Computed values

[ωB97M-V/C-PCM//B3LYP-D4] the aqueous cleavage of the In-O bond of InCl2(H2O)-OIn(OH)2(H2O) (a cluster model of In2O3) by HF2⁻, 3 further explicit waters, etchant at 1 mol/L, a path on which the metal first binds the new group (remark: this method missed its lab check; includes the metal's uptake of water; the metal may hold too few waters; forms with a further bridge, which can be much lower, were left out): Gibbs energy of the third intermediate relative to the separated reactants (with the bond whole and a new group other than water on the metal, 25 °C) = -83.5 kJ/mol, Gibbs energy of the fourth transition state relative to the separated reactants (In-O breaks and H transfer, 25 °C) = -77.7 kJ/mol, Gibbs energy of the product complex relative to the separated reactants (25 °C) = -93.9 kJ/mol
[ωB97M-V/C-PCM//B3LYP-D4] the aqueous cleavage of the Si-N bond of SiF3-N(CH3)SiH3 (a cluster model of SiCN) by water (helped by H3PO4), 3 further explicit waters, etchant at 1 mol/L, associative path (remark: this method missed its lab check): Gibbs energy of the third intermediate relative to the separated reactants (adduct, 25 °C) = -37.7 kJ/mol, Gibbs energy of the fourth transition state relative to the separated reactants (Si-O breaks and H transfer, 25 °C) = 7.6 kJ/mol, Gibbs energy of the fourth intermediate relative to the separated reactants (adduct, 25 °C) = -11.1 kJ/mol, Gibbs energy of the product complex relative to the separated reactants (25 °C) = -23.7 kJ/mol
[ωB97M-V/SMD//B3LYP-D4] acid hydrolysis of the Si–N bond in the silicon nitride cluster model SiF3-NHSiH3 by H3O⁺ in aqueous solution, 6 additional explicit H₂O, etchant at 1 mol L⁻¹, associative reaction path (remark: this method missed its lab check): Gibbs energy of the third intermediate relative to the separated reactants (adduct, 25 °C) = -8.8 kJ/mol, Gibbs energy of the product complex relative to the separated reactants (25 °C) = -37.7 kJ/mol
[r²SCAN-D4/SMD//B3LYP-D4] aqueous Zr-O scission with H3PO4 as the etching species (Zr(OH)F2-OZr(OH)3 cluster for ZrO2), 3 extra explicit H2O, [etchant] = 1 M, incoming ligand coordinates to the metal first (remark: this method missed its lab check; includes the metal's uptake of water; the metal may hold too few waters; forms with a further bridge, which can be much lower, were left out): Gibbs energy of the third intermediate relative to the separated reactants (with the bond whole and a new group other than water on the metal, 25 °C) = -136.7 kJ/mol, Gibbs energy of the fourth transition state relative to the separated reactants (Zr-O breaks, 25 °C) = -91.0 kJ/mol, Gibbs energy of the product complex relative to the separated reactants (25 °C) = -109.4 kJ/mol
[LC-ωPBE-D3(BJ)/SMD//B3LYP-D4] the aqueous cleavage of the Si-O bond of Si(OSiH3)F2-OSiH3 (a cluster model of SiO2) by water, 4 further explicit waters, in pure water, associative path (remark: this method missed its lab check): Gibbs energy of the third intermediate relative to the separated reactants (adduct, 25 °C) = 45.8 kJ/mol, Gibbs energy of the fourth transition state relative to the separated reactants (Si-O breaks, 25 °C) = 50.2 kJ/mol, Gibbs energy of the product complex relative to the separated reactants (25 °C) = 35.6 kJ/mol
[r²SCAN-D4/SMD//B3LYP-D4] the aqueous oxidation of the Al-As bond of AlCl2(H2O)-AsH2 (a cluster model of AlAs) by H2O2, 3 further explicit waters, etchant at 1 mol/L, multistep oxidation (remark: this method missed its lab check; includes the metal's uptake of water; the metal may hold too few waters): Gibbs energy of the third intermediate relative to the separated reactants (with the bond whole and a new group other than water on the metal, 25 °C) = -50.1 kJ/mol, Gibbs energy of the fourth transition state relative to the separated reactants (As-O forms, Al-As breaks and O-O breaks, 25 °C) = -19.9 kJ/mol, Gibbs energy of the product complex relative to the separated reactants (25 °C) = -404.2 kJ/mol
[DLPNO-CCSD(T)/CBS//B3LYP-D4 plus ωB97M-V/SMD solvation] aqueous-phase attack of the OH⁻ ion that cleaves the Si–N bond of Si(OH)3-NH2 (a cluster representing silicon nitride), 2 additional explicit H₂O, etchant at 1 mol L⁻¹, associative reaction path (remark: this method missed its lab check): Gibbs energy of the third intermediate relative to the separated reactants (adduct, 25 °C) = -8.3 kJ/mol, Gibbs energy of the fourth transition state relative to the separated reactants (Si-N breaks, 25 °C) = -5.9 kJ/mol, Gibbs energy of the product complex relative to the separated reactants (25 °C) = -64.5 kJ/mol
[ωB97M-V/C-PCM//B3LYP-D4] the aqueous cleavage of the Si-N bond of Si(NH2)F2-NHSiH3 (a cluster model of silicon nitride) by H2PO4⁻, 3 further explicit waters, etchant at 1 mol/L, associative path (remark: this method missed its lab check): Gibbs energy of the third intermediate relative to the separated reactants (adduct, 25 °C) = 7.6 kJ/mol, Gibbs energy of the fourth transition state relative to the separated reactants (2 H transfers, 25 °C) = -0.9 kJ/mol, Gibbs energy of the fourth intermediate relative to the separated reactants (adduct, 25 °C) = -51.5 kJ/mol, Gibbs energy of the fifth transition state relative to the separated reactants (Si-N breaks, 25 °C) = -23.2 kJ/mol, Gibbs energy of the product complex relative to the separated reactants (25 °C) = -52.0 kJ/mol
[PBE0-D3(BJ)/SMD//B3LYP-D4] wet-etch step in which aqueous HF2⁻ breaks the Mo-O bond of the MoO3 cluster model MoO2(OH)-OMoO2OH, 2 extra explicit H2O, [etchant] = 1 M, incoming ligand coordinates to the metal first (remark: this method missed its lab check; includes the metal's uptake of water; the metal may hold too few waters; forms with a further bridge, which can be much lower, were left out): Gibbs energy of the third intermediate relative to the separated reactants (with the bond whole and a new group other than water on the metal, 25 °C) = -22.9 kJ/mol, Gibbs energy of the fourth transition state relative to the separated reactants (Mo-O breaks, 25 °C) = -4.8 kJ/mol, Gibbs energy of the product complex relative to the separated reactants (25 °C) = -24.6 kJ/mol
[ωB97M-V/C-PCM//B3LYP-D4] H3O⁺-assisted Si–O bond scission by HF in the gallium silicate cluster Si(OH)3-OGa(OH)2(H2O) in water, with 3 extra water molecules treated explicitly, 1 mol L⁻¹ preassembled etchant, via an associative pathway (remark: this method missed its lab check; includes the metal's uptake of water; the metal may hold too few waters; forms with a further bridge, which can be much lower, were left out): Gibbs energy of the third intermediate relative to the separated reactants (adduct, 25 °C) = -29.1 kJ/mol, Gibbs energy of the fourth transition state relative to the separated reactants (H transfer, 25 °C) = -11.7 kJ/mol, Gibbs energy of the fourth intermediate relative to the separated reactants (adduct, 25 °C) = -58.7 kJ/mol, Gibbs energy of the fifth transition state relative to the separated reactants (Si-O breaks, 25 °C) = -24.6 kJ/mol, Gibbs energy of the product complex relative to the separated reactants (25 °C) = -51.9 kJ/mol
[LC-ωPBE-D3(BJ)/SMD//B3LYP-D4] wet-etch step in which aqueous HF2⁻ breaks the Si-O bond of the SiO2 cluster model SiF3-OSi(OH)3, etchant 1 mol dm⁻³, 1 additional explicit solvent water, associative mechanism (remark: this method missed its lab check; with so few waters the separated reactants lie too high, so the etchant seems too reactive): Gibbs energy of the third intermediate relative to the separated reactants (adduct, 25 °C) = -36.1 kJ/mol, Gibbs energy of the fourth transition state relative to the separated reactants (Si-O breaks, 25 °C) = -17.0 kJ/mol, Gibbs energy of the product complex relative to the separated reactants (25 °C) = -39.0 kJ/mol
[LC-ωPBE-D3(BJ)/SMD//B3LYP-D4] H2O, assisted by NH3, cleaving the Si-Si bond of SiF2-Si in water on an edge of a ten-atom silicon cluster capped with H modelling a (100) surface, 3 additional explicit H₂O, etchant at 1 mol L⁻¹, associative reaction path (remark: this method missed its lab check): Gibbs energy of the third intermediate relative to the separated reactants (with the bond broken and a new group on the center, 25 °C) = 13.7 kJ/mol, Gibbs energy of the fourth transition state relative to the separated reactants (H transfer, 25 °C) = 15.3 kJ/mol, Gibbs energy of the product complex relative to the separated reactants (25 °C) = -85.7 kJ/mol
[PBE0-D3(BJ)/SMD//B3LYP-D4] H3O⁺-assisted Si–O bond scission by HF in the tin silicate cluster SiF3-OSn(OH)3 in water, with 3 extra water molecules treated explicitly, 1 mol L⁻¹ preassembled etchant, via an associative pathway (remark: this method missed its lab check; includes the metal's uptake of water; the metal may hold too few waters; forms with a further bridge, which can be much lower, were left out): Gibbs energy of the third intermediate relative to the separated reactants (adduct, 25 °C) = -48.5 kJ/mol, Gibbs energy of the fourth transition state relative to the separated reactants (Si-O breaks and H transfer, 25 °C) = -19.3 kJ/mol, Gibbs energy of the product complex relative to the separated reactants (25 °C) = -37.2 kJ/mol
[ωB97M-V/SMD//B3LYP-D4] aqueous cleavage of the Si-O bond of SiF-O at a corner of the prism Si6O9, on the edge between its two triangles, whose other corners bear H (a cluster model of SiO2) by water, associative reaction in pure water with 3 more waters included explicitly (remark: this method missed its lab check): Gibbs energy of the third intermediate relative to the separated reactants (adduct, 25 °C) = 57.8 kJ/mol, Gibbs energy of the fourth transition state relative to the separated reactants (Si-O breaks, 25 °C) = 59.6 kJ/mol, Gibbs energy of the product complex relative to the separated reactants (25 °C) = 12.0 kJ/mol
[LC-ωPBE-D3(BJ)/SMD//B3LYP-D4] aqueous cleavage of the Si-N bond of Si(OPO(OH)2)(OH)2-NHSiH3 (a cluster model of nitride in phosphoric acid) by HF with H3PO4, with 3 extra water molecules treated explicitly, 1 mol L⁻¹ preassembled etchant, via an associative pathway (remark: this method missed its lab check): Gibbs energy of the third intermediate relative to the separated reactants (adduct, 25 °C) = -46.4 kJ/mol, Gibbs energy of the fourth transition state relative to the separated reactants (Si-N breaks, 25 °C) = -14.3 kJ/mol, Gibbs energy of the product complex relative to the separated reactants (25 °C) = -89.0 kJ/mol
[LC-ωPBE-D3(BJ)/SMD//B3LYP-D4] aqueous Hf(OH)2F-OHf(OH)3 + H2O2 reaction (Hf–O cleaved, etchant O–O bond preserved, HfO2 cluster model), 3 extra explicit H2O, [etchant] = 1 M, incoming ligand coordinates to the metal first (remark: this method missed its lab check; includes the metal's uptake of water; the metal may hold too few waters; forms with a further bridge, which can be much lower, were left out): Gibbs energy of the third intermediate relative to the separated reactants (with the bond whole and a new group other than water on the metal, 25 °C) = -125.5 kJ/mol, Gibbs energy of the fourth transition state relative to the separated reactants (Hf-O breaks, 25 °C) = -62.3 kJ/mol, Gibbs energy of the product complex relative to the separated reactants (25 °C) = -87.9 kJ/mol
[DLPNO-CCSD(T)/CBS//B3LYP-D4 plus ωB97M-V/SMD solvation] attack by two HF(aq) on the SiN_x model cluster Si(NH2)(OH)2-NH2 with rupture of the Si–N bond, with 3 extra water molecules treated explicitly, 1 mol L⁻¹ preassembled etchant, via an associative pathway (remark: this method missed its lab check): Gibbs energy of the third intermediate relative to the separated reactants (adduct, 25 °C) = -120.5 kJ/mol, Gibbs energy of the fourth transition state relative to the separated reactants (Si-N breaks, 25 °C) = -80.1 kJ/mol, Gibbs energy of the product complex relative to the separated reactants (25 °C) = -124.4 kJ/mol
[LC-ωPBE-D3(BJ)/SMD//B3LYP-D4] aqueous-phase attack of the HF2⁻ ion that cleaves the Si–N bond of Si(NH2)2(OH)-NHSiH3 (a cluster representing silicon nitride), etchant 1 mol dm⁻³, 1 additional explicit solvent water, associative mechanism (remark: this method missed its lab check; with so few waters the separated reactants lie too high, so the etchant seems too reactive): Gibbs energy of the third intermediate relative to the separated reactants (adduct, 25 °C) = 48.2 kJ/mol, Gibbs energy of the fourth transition state relative to the separated reactants (Si-N breaks, 25 °C) = 53.6 kJ/mol, Gibbs energy of the product complex relative to the separated reactants (25 °C) = -22.7 kJ/mol
[ωB97M-V/C-PCM//B3LYP-D4] the aqueous cleavage of the Si-O bond of Si(NH2)2(OH)-OSiH3 (a cluster model of silicon oxynitride) by HO2⁻ (keeping its O-O bond), 3 further explicit waters, etchant at 1 mol/L, associative path (remark: this method missed its lab check): Gibbs energy of the third intermediate relative to the separated reactants (adduct, 25 °C) = 18.0 kJ/mol, Gibbs energy of the fourth transition state relative to the separated reactants (Si-O breaks, 25 °C) = 51.3 kJ/mol, Gibbs energy of the product complex relative to the separated reactants (25 °C) = 3.5 kJ/mol